Simulation summary

crystal	symmetry	theory	result
monoclinic AgAsCu2STe3	#8	MACE-MPA-0 (machine-learned potential)	bulk modulus 43 GPa
rhombohedral Al5As7PSb3	#160	DFT (r2SCAN)	calculated band gap 0.0 eV